Computed values

r2SCAN meta-GGA predicts that Sr3Ni4Ir2As6 (space group Immm) has a formation energy of -0.71 eV/atom.
r2SCAN+rVV10 predicts that Sn2Te2Se (space group C2/m) has a formation energy of -0.28 eV/atom.
r2SCAN meta-GGA gives AuCa3Si4 (space group P-6) a formation energy of -0.49 eV/atom.
r2SCAN+rVV10 gives ordered Mg0.2Hg0.8Se0.1S0.9 (space group P-4m2) a formation energy of -0.48 eV/atom.
optB86b-vdW gives lithium hexafluoroniobate (space group P-31c) a formation energy of -3.18 eV/atom.
r2SCAN meta-GGA predicts that CuBiCl4 (space group P4122) has a formation energy of -0.95 eV/atom.
r2SCAN meta-GGA predicts that NiY (space group Cmcm) has a formation energy of -0.37 eV/atom.
r2SCAN meta-GGA predicts that ZnBeGe2As4 (space group I-4) has a formation energy of -0.23 eV/atom.
r2SCAN meta-GGA gives Ir4NaSi4 (space group P4/mmm) a formation energy of -0.59 eV/atom.
r2SCAN meta-GGA predicts that IrMnTe (space group F-43m) has a formation energy of -0.28 eV/atom.
r2SCAN meta-GGA predicts that Pt3NiCo2 (space group P21/m) has a formation energy of -0.14 eV/atom.
r2SCAN meta-GGA gives Sr12GdBi10Cu12ScS36 (space group Pm) a formation energy of -1.19 eV/atom.
r2SCAN meta-GGA gives In2SiO5 (space group Pnnm) a formation energy of -2.23 eV/atom.
r2SCAN meta-GGA predicts that Ta3K2S6 (space group P63/mcm) has a formation energy of -1.40 eV/atom.
r2SCAN meta-GGA gives Sr4BaNaGeSe5 (space group Amm2) a formation energy of -1.97 eV/atom.
r2SCAN meta-GGA gives Mo3NbAl8N16H8 (space group P-3m1) a formation energy of -0.97 eV/atom.